Simulation summary

According to HSE06, orthorhombic Pb4CdTeS4 in Immm, orthorhombic has a calculated E_gap of 0.80 eV. At the TASK level, orthorhombic Ga6N2As3Sb in Pmm2, orthorhombic shows a calculated E_gap of 0.00 eV. At the r²SCAN level, a (100) slab of monoclinic Pd3Au2AgSn6 in C2/m, monoclinic (19.8 Å film) shows a calculated E_gap of 0.00 eV. According to HSE06, a (110) slab of orthorhombic Sc3CP in Cmcm, orthorhombic (6.6 Å film) has a calculated E_gap of 0.00 eV.